{"compound": "a-In–Ga–Zn–O with cation ratio In:Ga:Zn = 1:4:1", "system": "defect-free, quenched sample 3", "method": "HSE06 ΔSCF on r2SCAN geometries", "remark": "such values missed their lab check; a learned potential made the glass", "mean O 1s − In 3d core-level binding energy difference minus that of crystalline In₂O₃ [eV]": 0.18, "average O 1s − Ga 2p core-level binding energy difference minus that of crystalline β-Ga₂O₃ [eV]": -0.14, "mean O 1s − Zn 2p core-level binding energy difference minus that of crystalline ZnO [eV]": -0.18}
{"compound": "amorphous In-Ga-Zn oxide (In:Ga:Zn = 2:1:1)", "system": "defect-free", "method": "LAK ΔSCF on r2SCAN geometries", "remark": "such values missed their lab check; a learned potential made the glass", "shift in mean EB(O 1s) − EB(In 3d) with respect to crystalline In₂O₃, largest of 8 quenched samples [eV]": 0.11, "sample-to-sample variation (1σ) of the shift in the average O 1s minus In 3d binding-energy separation for 8 quenched samples [eV]": 0.04, "ensemble-mean change over 8 quenched samples in the average O 1s minus Zn 2p binding-energy separation relative to crystalline ZnO [eV]": -0.42, "shift in mean EB(O 1s) − EB(Zn 2p) with respect to crystalline ZnO, lowest of 8 quenched samples [eV]": -0.54, "shift in mean EB(O 1s) − EB(Zn 2p) with respect to crystalline ZnO, largest of 8 quenched samples [eV]": -0.21, "sample-to-sample variation (1σ) of the shift in the average O 1s minus Zn 2p binding-energy separation for 8 quenched samples [eV]": 0.1}
{"compound": "a-In-Zn-O (cation ratio In:Zn = 2:1)", "system": "defect-free, quenched sample 6", "method": "LAK ΔSCF on r2SCAN geometries", "remark": "such values missed their lab check; a learned potential made the glass", "mean O 1s − In 3d core-level binding energy difference minus that of crystalline In₂O₃ [eV]": -0.12, "mean O 1s − Zn 2p core-level binding energy difference minus that of crystalline ZnO [eV]": -0.48}
{"compound": "a-In–Ga–Zn–O with cation ratio In:Ga:Zn = 1:1:2", "system": "defect-free, quenched sample 8", "method": "r2SCAN ΔSCF", "remark": "such values missed their lab check; a learned potential made the glass", "mean O 1s − In 3d core-level binding energy difference minus that of crystalline In₂O₃ [eV]": 0.12, "average O 1s − Ga 2p core-level binding energy difference minus that of crystalline β-Ga₂O₃ [eV]": -0.34, "mean O 1s − Zn 2p core-level binding energy difference minus that of crystalline ZnO [eV]": -0.50}
{"compound": "amorphous In2O3", "system": "defect-free", "method": "r2SCAN ΔSCF", "remark": "such values missed their lab check; a learned potential made the glass", "ensemble-mean change over 7 quenched samples in the average O 1s minus In 3d binding-energy separation relative to crystalline In₂O₃ [eV]": -0.12, "shift in mean EB(O 1s) − EB(In 3d) with respect to crystalline In₂O₃, lowest of 7 quenched samples [eV]": -0.15, "shift in mean EB(O 1s) − EB(In 3d) with respect to crystalline In₂O₃, largest of 7 quenched samples [eV]": -0.07, "sample-to-sample variation (1σ) of the shift in the average O 1s minus In 3d binding-energy separation for 7 quenched samples [eV]": 0.03}